compound & symmetry & case & functional & nearest-neighbor Ir-P distance (charge state -1) [angstrom] & distance of the Ir atom from the lattice site, charge -1 [angstrom] & nearest-neighbor Ir-P distance (charge state -2) [angstrom] & distance of the Ir atom from the lattice site, charge -2 [angstrom] \\
\hline
InAlP2 & P-4m2 & Ir on Al's site & hybrid DFT (HSE06) & 2.31 & 0.20 & 2.31 & 0.22 \\